| compound | case | functional | remark | m$_{sph}$ of the departing fragment at t = 137.69 fs [μ_B] | m$_{sph}$ of the departing fragment at t = 167.68 fs [μ_B] | m$_{sph}$ of the departing fragment at t = 203.68 fs [μ_B] | m$_{sph}$ of the departing fragment at t = 236.68 fs [μ_B] | m$_{sph}$ of the departing fragment at t = 272.68 fs [μ_B] | m$_{sph}$ of the departing fragment at t = 308.68 fs [μ_B] |
|---|---|---|---|---|---|---|---|---|---|
| chlorinated monoclinic HfO$_{2}$($\bar{1}$11) with 2.3 terminal Cl per nm² and 6.9 bridging Cl per nm² | recoil ejection of HfCl from the surface, outward-normal kick to the whole HfCl group incl. shared ligands, 6 Hf-O, 1 Hf-Cl and 1 Cl-Hf bonds to the surface, Hf 2.88 Å below the highest atom, 1.31 nm² cell, 0 K, one trajectory, 15.58 eV recoil, departing fragment = kicked atoms plus ligands that stayed on them, minus any that broke away | r2SCAN molecular dynamics | may be off, as the trajectory didn't conserve energy well | 0.00 | 0.00 | 0.00 | 0.00 | 0.00 | 0.00 |